Calculated properties

Compound & System & Method & Remark & Core-level O 1s binding-energy shift (relative to O bonded to H and C in gaseous Hthd) [eV] & Initial-state part of the O 1s shift (relative to O bonded to H and C in gaseous Hthd) [eV] & Final-state (screening) part of the O 1s shift (relative to O bonded to H and C in gaseous Hthd) [eV] \\
\hline
TMS-silylated amorphous SiO$_{2}$ with 2.1 O-SiMe3 and 2.1 OH per nm² & O atom (in C11H20O2; bonded to H and C; donating an H bond to O) of reacted 2,2,6,6-tetramethyl-3,5-heptanedione (enol) (turned into C12H23O2 (with CH3 from the slab, on Si)), surface coverage 0.69 nm⁻² & r2SCAN ΔSCF on r2SCAN+rVV10 geometries & not checked against measurements; one small patch, and a learned potential made the glass; the surface is metastable, as it has a lower form; other products may be lower & -0.90 & -0.51 & -0.39 \\